Calculated properties

formula; space group; system; method; mean outward relaxation of the nearest neighbours around the defect [Å]; largest displacement of a host atom [Å]
hexagonal MoS8V2W; P-6m2, No. 187; neutral Mo-on-vanadium antisite defect (Mo(V)), calculated in a cell of 36 atoms; r2SCAN+D3(BJ); 0.032; 0.034
HfTiW14; Cmmm; neutral W vacancy (site 3 of 6), 32-atom cell; r²SCAN; -0.052; 0.139